Computed values

- SnZnCuAgTe₄ (I-4, #82), temperature: 300: Boltzmann equation in r2SCAN+rVV10 Tr(κ_L)/3 at room temperature from DFT (r2SCAN) and the Boltzmann transport equation 3.38 W/mK, lowest principal lattice thermal conductivity at room temperature from the phonon Boltzmann equation with r2SCAN force constants 3.05 W/mK, lattice thermal conductivity anisotropy ratio κ_max/κ_min at room temperature (BTE, r2SCAN) 1.16, mean relative spectral width of the phonon modes at room temperature from Boltzmann transport theory at the r²SCAN level 2.13 %, off-diagonal share of the lattice thermal conductivity at room temperature from r2SCAN Boltzmann transport 2.36 %